DFT results

amorphous HfO2 film with TiN(111) top and bottom electrodes and 5.2 × 10¹⁴ cm⁻² of extra oxygen, O atom (bonded to 2 Hf at 2.06 to 2.33 Å and 3 Ti at 2.22 to 2.36 Å; 1.4 Å outside the electrode's outer plane) in a stack by LAK ΔSCF on r2SCAN geometries (remark: atoms' shifts narrowly missed their lab check; one small model of the interface; the stack has a lower, rebuilt form; the oxide's binding energies are probably too high) → O 1s CEBE (zero at EF, scale calibrated to one measured line) 532.01 eV
bare Ag(111), ordered monolayer of the phosphonic acid C10H6F17O3P (R-PO(OH)2 → RPO3* + H2, R = 1H,1H,2H,2H-perfluorodecyl) by r2SCAN+rVV10 on rev-vdW-DF2 geometries (remark: this kind of calculation missed its lab check) → coverage Γ of lowest E per molecule (tested at 2.32, 2.78 and 3.47) 2.78 molecules/nm²
AlN(0001), with three F for every four top Al atoms, surface Al atom (bonded to 3 N and F; 1.8 Å below the adsorbate-free surface's top heavy atom) beside reacted SiH2Cl2 (split into ClH2Si (on Al and F) and Cl (on Al)), coverage 1.00 per nm² by HSE06 ΔSCF on r2SCAN+rVV10 geometries (remark: its lab check passed, but had no case like this; the slab has an unscreened polarization field; the slab's own field lowers the top's lines by roughly 0.55 eV against the substrate's; other products may be lower) → ΔEB(Al 2p3/2) relative to the substrate line 0.90 eV
CH3CH2CH2(ads) → CH3CHCH2(ads) + H(ads) on Si-terminated Mo5Si3(110) by r2SCAN+rVV10//rev-vdW-DF2 (remark: the same calculation in rev-vdW-DF2 missed its lab check) → ETS − EIS, with the adsorbed reactant as initial state 1.17 eV
α-quartz SiO2, complex of zirconium incorporated on the silicon sublattice and an oxygen vacancy (Zr_Si–V_O), net magnetization 0 μB (q = 0), 1 μB (q = -1) by HSE06 → mass-weighted displacement ΔQ between charge states 0 and -1 2.23 amu^½ Å, peak atomic displacement for the 0/-1 charge-state pair 0.19 Å
a parallel bilayer of GaSe-type AlSe on SnS2 in AbC BccB stacking, sites lettered from the bottom, anions in capitals, strained to a common lattice by HSE06 on r2SCAN+rVV10 geometries (remark: not checked against measurements) → calculated VBM–CBM gap 1.38 eV
SiH3N(CH3)2* dissociating to N(CH3)2* + SiH3* on Co/Si-terminated CoSi(100) carrying 0.6 preadsorbed iPr-dad per square nanometre, 1.56 nm² cell, iPr-dad: 1,4-diisopropyl-1,4-diazabutadiene by harmonic transition-state theory on r2SCAN+rVV10//rev-vdW-DF2 (remark: the same calculation in rev-vdW-DF2 missed its lab check on clean surfaces' barriers; the energy of spin polarization is rev-vdW-DF2's; only an estimate, as no saddle converged; the slab's lower magnetic state isn't used; may be too fast, as any rise to the separated fragments isn't counted) → log10(reaction probability per collision from the gas) at 300 °C, site blocking by the layer ignored 0.0
zinc blende Ge0.5Si0.5 [F-43m], interstitial zinc (Zn_i), ordered host, defect in charge state 0 by PBEsol (partly with r2SCAN force constants) + T-matrix (remark: not checked against measurements; from a small supercell, whose images affect the defect strongly; the real, disordered material conducts heat much less well) → lowest resonance frequency in phonon scattering from the phase shifts, including broad resonances 4.4 THz